With HSE06 on r²SCAN geometries, we obtain for a Zn atom (bonded to 4 O at 1.91 to 2.01 Å) (the lower in coupling of 2 such) in non-crystalline In-Zn oxide of metal composition In:Zn = 1:5 (pristine structure from quench run 3) (remark: such values missed their lab check; a learned potential made the glass) an electric quadrupole interaction constant C_Q(⁶⁷Zn) of 17.7 MHz.
With HSE06 on r²SCAN geometries, we obtain for a Zn atom (bonded to 4 O at 1.96 to 2.08 Å) (the lower in coupling of 2 such) in amorphous In-Zn oxide (In:Zn = 1:3) (defect-free, quenched sample 5) (remark: such values missed their lab check; a learned potential made the glass) an electric quadrupole interaction constant C_Q(⁶⁷Zn) of 18.4 MHz.
Calculations on a Zn atom (bonded to 4 O; 3.39 Å from the defect) at an O vacancy (charge +2; the missing O was bonded to 3 In; nearest metals In at 2.3 Å, In at 2.5 Å, In at 2.8 Å, In at 3.0 Å and In at 3.1 Å) in amorphous In-Ga-Zn oxide (In:Ga:Zn = 4:1:1) with DFT (r2SCAN) (remark: such values missed their lab check; a learned potential made the glass) yield an electric quadrupole interaction constant C_Q(⁶⁷Zn) of -25.6 MHz and a quadrupolar asymmetry of 0.77.
Calculations on a Zn atom (bonded to 4 O at 1.88 to 2.10 Å) (the higher in coupling of 2 such) in non-crystalline Ga-Zn oxide of metal composition Ga:Zn = 1:2 (pristine structure from quench run 7) with DFT (r2SCAN) (remark: such values missed their lab check; a learned potential made the glass) yield an electric quadrupole interaction constant C_Q(⁶⁷Zn) of 31.6 MHz and a quadrupolar asymmetry of 0.82.
With DFT (r2SCAN), we obtain for a Zn atom (bonded to 4 O at 1.90 to 2.17 Å) in amorphous In-Ga-Zn-O (In:Ga:Zn = 2:1:2) (pristine structure from quench run 7) (remark: such values missed their lab check; a learned potential made the glass) an electric quadrupole interaction constant C_Q(⁶⁷Zn) of 20.8 MHz and a quadrupolar asymmetry of 0.63.
With DFT (r2SCAN), we obtain for a Zn atom (bonded to 4 O at 1.93 to 2.01 Å) in amorphous In-Ga-Zn-O (In:Ga:Zn = 2:1:3) (pristine structure from quench run 6) (remark: such values missed their lab check; a learned potential made the glass) an electric quadrupole interaction constant C_Q(⁶⁷Zn) of 16.0 MHz and a quadrupolar asymmetry of 0.31.
Calculations on a Zn atom (bonded to 4 O at 1.91 to 2.05 Å) in non-crystalline Ga-Zn oxide of metal composition Ga:Zn = 2:1 (pristine structure from quench run 8) with HSE06 on r²SCAN geometries (remark: such values missed their lab check; a learned potential made the glass; the sign means little, as η is near 1) yield an electric quadrupole interaction constant C_Q(⁶⁷Zn) of -20.7 MHz.
With DFT (r2SCAN), we obtain for a Zn atom (neighbours O at 1.88, 1.89 and 2.02 Å; nearest metal Zn at 2.97 Å; 2.39 Å from the defect) at an O vacancy (charge +2; the missing O was bonded to 2 In and 2 Zn; nearest metals Zn at 2.4 Å, In at 2.6 Å, Zn at 2.6 Å, In at 2.7 Å and In at 3.3 Å) in amorphous In-Ga-Zn-O (In:Ga:Zn = 5:1:3) (remark: such values missed their lab check; a learned potential made the glass; includes a lasting rearrangement of the glass) an electric quadrupole interaction constant C_Q(⁶⁷Zn) of 49.2 MHz and a quadrupolar asymmetry of 0.68.
Calculations on a Zn atom (bonded to 4 O; 2.60 Å from the defect) at interstitial H (charge -1; as a hydroxyl; nearest metals Ga at 2.5 Å, Zn at 2.6 Å, Zn at 2.7 Å, Ga at 2.7 Å and Ga at 3.6 Å) in amorphous Ga-Zn oxide (Ga:Zn = 1:1) with HSE06 on r²SCAN geometries (remark: such values missed their lab check; a learned potential made the glass; metals trap two of the electrons; includes a lasting rearrangement of the glass) yield an electric quadrupole interaction constant C_Q(⁶⁷Zn) of -19.6 MHz.
Calculations on a Zn atom (with a share of the trapped electrons; neighbours O at 1.95, 1.97 and 2.06 Å; nearest metal Zn at 2.52 Å; 4.14 Å from the defect) at interstitial H (charge -1; as a hydroxyl; nearest metals Zn at 2.3 Å, Zn at 2.4 Å, Zn at 2.6 Å, Ga at 2.6 Å and Zn at 2.6 Å) in non-crystalline Ga-Zn oxide of metal composition Ga:Zn = 1:5 with LAK on r²SCAN geometries (remark: such values missed their lab check; a learned potential made the glass; metals trap two of the electrons, and in HSE06 such forms are almost never as stable as charge +1; includes a lasting rearrangement of the glass) yield an electric quadrupole interaction constant C_Q(⁶⁷Zn) of 15.8 MHz and a quadrupolar asymmetry of 0.78.
Calculations on a Zn atom (bonded to 4 O at 1.91 to 2.06 Å) (the higher in coupling of 2 such) in amorphous In-Ga-Zn-O (In:Ga:Zn = 1:1:2) (pristine structure from quench run 7) with DFT (r2SCAN) (remark: such values missed their lab check; a learned potential made the glass) yield an electric quadrupole interaction constant C_Q(⁶⁷Zn) of 31.1 MHz and a quadrupolar asymmetry of 0.34.
With DFT (r2SCAN), we obtain for a Zn atom (bonded to 3 O; to 4 O without the defect; 1.64 Å from the defect) at an O vacancy (charge 0; the missing O was bonded to 2 In and 1 Zn; nearest metals In at 1.6 Å, Zn at 1.6 Å, In at 2.1 Å, Zn at 2.9 Å and Zn at 3.2 Å) in non-crystalline In-Zn oxide of metal composition In:Zn = 1:2 (remark: such values missed their lab check; a learned potential made the glass) an electric quadrupole interaction constant C_Q(⁶⁷Zn) of -10.5 MHz and a quadrupolar asymmetry of 0.39.